Calculated properties

MnAu4 [C2/m, no. 12] | PBEsol (remark: not the ground state) | average Mn-site bond length (12 nearest neighbors) 2.845 angstrom